First-principles data

GFN1-xTB (tight binding) predicts that Pb4SnTe5 (lead tin telluride) [R-3m] has an average volume per atom of 29 Å³ per atom.
hybrid DFT (HSE06) gives Cs2AuAlH6 (cesium gold aluminum hydride) [Cm] an enthalpy of formation of -0.2 eV/atom.